Calculated properties

crystal & symmetry & system & theory & binding energy of the first direct exciton [eV] & energy of the first bright exciton [eV] & optical reflectance for 589 nm light [%] & RI at 589 nm & observed \\
\hline
potassium cyanide & Cc, monoclinic & pressure: 0.5 GPa & HSE06+BSE & 3.047 & 4.052 & 5.142 & 1.587 & KCN (Fm-3m) at ambient pressure: refractive index 1.41 (single crystal, at 589 nm, 298 K) \\